Calculated properties

HSE06 predicts that cadmium on the hafnium site (Cd_Hf) in m-HfO2 (charge -1, spin 1/2, about C1 symmetry, nucleus: Hf with 7 O at 2.08 to 2.16 Å, 2.08 Å from the atom with the most spin) (remark: this charge is never the stable one; the isotropic part lacks core polarization) has a hafnium-177 hyperfine interaction tensor eigenvalue closest to zero of -20.9 MHz, a principal component of A(¹⁷⁷Hf) with the second-largest magnitude of -22.5 MHz and a largest-magnitude principal value of the ¹⁷⁷Hf hyperfine tensor of -22.7 MHz.